DFT results

Calculations on diamond (Fd-3m) with Sb on 3.12% of the C sites (5.5×10²¹ cm⁻³) (periodic array of neutral dopants, at the undoped r2SCAN lattice, no spin-orbit coupling) with TASK on r2SCAN geometries (remark: not checked against measurements) yield a Fermi level above the conduction band edge (undoped host with as many electrons in rigid bands) of 0.674 eV and a density of states at the Fermi level (undoped host with as many electrons in rigid bands) of 1.4e+22 per eV per cm³.

Calculations on substitutionally Cl-doped Zn2SnO4 (P4122) (3.12% of O sites, 1.5×10²¹ cm⁻³) (periodic array of neutral dopants, site beside 3 Zn and 1 Sn, at the undoped r2SCAN lattice, site symmetry 1, no spin-orbit coupling) with HSE06 on r2SCAN geometries (remark: not checked against measurements) yield a Fermi level above the conduction band edge of 1.418 eV.